Crystal  Space group  System  Functional  Remark  Result
ordered Hf0.5Zr0.5O2  P21, No. 4  Pb atom occupying a Hf lattice site, alloy with ordered site occupancies  HSE06  spin-orbit coupling matters here, and is left out; the host's gap may be too narrow  (0/2−) thermodynamic transition level above the valence band edge 3.04 eV; (0/2−) thermodynamic transition level below the conduction band edge 2.70 eV
ordered Ga0.25Al0.75P  P-43m, No. 215  B interstitial, alloy with ordered site occupancies  DD-RSH-CAM  a lower state may be missing; a charge may not be stable; this method missed its lab check  (1+/0) thermodynamic transition level above the valence band edge 1.84 eV; (1+/0) thermodynamic transition level below the conduction band edge 0.62 eV; (0/1−) thermodynamic transition level above the valence band edge 1.93 eV; (0/1−) thermodynamic transition level below the conduction band edge 0.53 eV
Ni atom inserted into amorphous In2O3  -  mean of per-cell minimum-energy sites  r2SCAN+rVV10 on r2SCAN geometries  not checked against measurements; a learned potential made the glass; charge or spin leaves the guest in some cells; an electronic state is unsure  (3+/2+) thermodynamic transition level above the valence band edge 0.66 eV
luzonite-type Ga0.75Al0.25As  -  Pd atom occupying an Al lattice site, alloy with ordered site occupancies  DD-RSH-CAM  less sure for a partly filled d or f shell  (1+/0) thermodynamic transition level above the valence band edge 0.26 eV; (1+/0) thermodynamic transition level below the conduction band edge 1.63 eV; (0/1−) thermodynamic transition level above the valence band edge 0.71 eV; (0/1−) thermodynamic transition level below the conduction band edge 1.18 eV; (1−/2−) thermodynamic transition level above the valence band edge 1.29 eV; (1−/2−) thermodynamic transition level below the conduction band edge 0.60 eV